Simulation summary

The Cu-O pair (Cu on Ru's site and interstitial O) in Ru (P63/mmc, hexagonal) (96-site supercell, 3.10 Å apart, sharing 2 host neighbours, O beside 4 Ru) was studied in DFT (r2SCAN), where its shortest O-Ru distance equals 1.88 Å.